First-principles data

According to HSE06, ZrTi2Pd5 (space group Imm2) has a DOS within ~0.4 eV of EF of 0.466 states/eV per atom.
At the r²SCAN level, VCo2Pt (space group P4/mmm) (remark: doubtful) shows a DOS within ~0.4 eV of EF of 0.699 states/eV per atom, a spin polarization near EF of -77.55 % and a highest spin moment of any atom of 1.687 Bohr magnetons.
According to AM05, Hf3MnPd2 (space group P4mm) has a DOS within ~0.4 eV of EF of 0.705 states/eV per atom, a spin polarization near EF of -5.57 % and a highest spin moment of any atom of 3.273 Bohr magnetons.
According to MEAM (force field), MnNi3 (0001) (space group R-3m) (10.1 Å film) has a surface energy γ of 1.5 J/m2.
According to r²SCAN, La2CoAlO6 (space group R-3) has a mean atomic volume of 11 Å^3/atom.
At the HSE03 level, the (100) surface of V7W2Mo2 (space group C2/m) (16.2 Å film) (remark: doubtful: it includes the strain energy of another functional's geometry) shows a surface energy γ of 3.2 J/m2.
According to PBEsol, V4Ru3Co (110) (space group P4/mmm) (8.4 Å film) has a workfunction of 4.7 eV.
According to r²SCAN, AgFeO2 (001) (space group C2/c) (9.9 Å film) (remark: doubtful: it includes the strain energy of another functional's geometry) has a surface energy γ of 0.3 J/m2.
At the HSE06 level, RbKCl2 (space group Fm-3m) shows a calculated lowest direct bandgap of 6.357 eV.
According to PET-MAD-S 1.6+D3(BJ) (machine-learned potential), RbKMg6Cd2P6 (space group Fmm2) has a K0 of 34 GPa.
According to r²SCAN, Ag substituting for Zn in WZn6 (space group Fm-3m) (1 in 24) has a DOS within ~0.4 eV of EF of 0.545 states/eV per atom.
At the MACE-MPA-0 (machine-learned potential) level, Ca2AgCu2 (010) (space group C2/c) (11.1 Å film) shows a surface energy γ of 0.7 J/m2.